KO₃Ru [Pm-3m, No. 221] by DFT-r2SCAN -> atomic volume 11.7 Å³/atom
NaLu5Ti2O12 [P-1] by r2SCANh -> atomic volume 11.7 Å³/atom
Y2Ni3Ir [R-3m] by DFT-r2SCAN -> atomic volume 15.8 Å³/atom
Sb₃Y₅ [P6₃/mcm, No. 193] by DFT-PBE -> atomic volume 27.7 Å³/atom